First-principles data

PBEsol predicts that InGa4As3Sb2 (No. 160) has a bulk modulus of 58 GPa. PBEsol gives Ba2SrCaO4 (No. 10) a bulk modulus of 87 GPa. HSE06 predicts that Ti3Cu (No. 223) has a bulk modulus of 130 GPa. PET-OMat-S (machine-learned potential) gives LaAu4 (No. 139) a bulk modulus of 95 GPa. PBEsol predicts that VAu3 (No. 139) (remark: not the ground state) has a bulk modulus of 167 GPa. HSE06 predicts that HfInSe (No. 129) has a bulk modulus of 105 GPa. PBEsol predicts that Fe2Zn2OTe3 (No. 21) has a bulk modulus of 57 GPa. SevenNet-0+D3(BJ) (machine-learned potential) predicts that Bi3SbSSeTe4 (Cm) has a bulk modulus of 35 GPa. rVV10 gives MgV2Cl6 (No. 12) (remark: not the ground state) a bulk modulus of 28 GPa. PBEsol gives LuZr3In2 (No. 164) a bulk modulus of 94 GPa. PBEsol gives Ba3Lu4O9 (R-3) a bulk modulus of 120 GPa. N12 predicts that SrN3Cl (No. 11) has a bulk modulus of 42 GPa.